First-principles data

compound; space group; system; method; remark; average Fermi velocity [10⁵ m/s]
NbCu2; I4/mmm; -; WC; doubtful; 5.064
ZrCdGa2; P4/mmm; -; r²SCAN; doubtful; 8.031
In2CuAg; Pm; -; GGA-PBEsol; doubtful; 10.29
LaCuTe; P-6m2; -; LDA; doubtful; 3.442
CdNbNi2; P4/mmm; -; r2SCAN+rVV10; doubtful; 3.849
BaSrPdSi; R3m; -; rev-vdW-DF2; doubtful; 2.686
InZn2; C2/m; -; vdW-DF-cx; doubtful; 14.70
Cu2GaSi; P4/mmm; -; WC; doubtful; 8.946
LaScNiCu; Amm2; on the lattice of LaYNiCu; LDA; doubtful; 2.845
CaYIr2; P4/mmm; -; BLYP; doubtful; 6.410
Mg2PdNi; P4/mmm; -; AM05; doubtful; 5.701
ZrTiLiIn; P4mm; -; HSE; doubtful; 3.086
ScAgSn2; P4/mmm; -; HSE; doubtful; 7.083
Ta2NbIn; P4/mmm; -; LDA; doubtful; 3.386
zirconium monosulfide (ZrS); P4/nmm; biaxially strained by +1.6% in the (110) plane, cell otherwise fixed; rev-vdW-DF2; doubtful; 4.613
Zr3Te; Pm-3m; lattice parameters set to Ti3Te values; HSE; doubtful; 4.769
AuInAg2; P4/mmm; -; r²SCAN; doubtful; 10.12
Nb2IrCu; P4/mmm; -; WC; doubtful; 4.202
Sr2RhGa; R3m; -; GGA-PBEsol; doubtful; 3.804
NbZn; P21/m; lattice parameters set to MoZn values; r2SCAN+rVV10; doubtful; 3.717
LuLaC2; R-3m; -; LDA; doubtful; 2.839
LaIr; R-3m; -; SCAN; doubtful; 2.585
Sc2NiZn; P4/mmm; -; MS0; doubtful; 4.747
HfNbC2; R-3m; biaxially strained by +3% in the (11-20) plane, cell otherwise fixed; HSE; -; 7.089